First-principles data

crystal	symmetry	system	theory	remark	result
Hg$_3$S$_2$Te(010) surface	Cc, monoclinic	d$_{slab}$ = 19.4 Å	HSE06	-	valence band maximum below the vacuum level 5.65 eV
Ti$_8$C$_5$	R$\bar{3}$m, rhombohedral	Ir incorporated on the Ti sublattice (3-fold site), 1/16 substitution	HSE06	-	DOS near E$_F$ (about ±0.4 eV) 0.373 states/eV per atom
HfPt$_2$S$_3$Se$_3$	P3m1, trigonal	Br incorporated on the S sublattice (site 1 of 3), 1/12 substitution	HSE06+D3(BJ)	doubtful: the moment doesn't fit the electron count, so bands are partly filled on this k-mesh	computed width of the largest electronic gap close to E$_F$ 0.466 eV; computed HOMO-LUMO energy gap ΔE$_{HL}$ 0.000 eV; total magnetic moment per cell 0.500 μB; maximum atom-resolved spin moment 0.075 μB
KPdH(100) surface	Cmcm, orthorhombic	d$_{slab}$ = 13.6 Å	PBEsol	-	computed minimum direct band gap 0.385 eV